DFT results

Compound; Symmetry; Case; Theory; Remark; Enthalpy of formation [eV per atom]
Au4Ni; I4/mmm; -; r2SCAN; doubtful: it includes the strain energy of another functional's geometry; 0.05
In2GaAlSb2As2; Cm; 4 + 4 superlattice; LDA; -; -0.18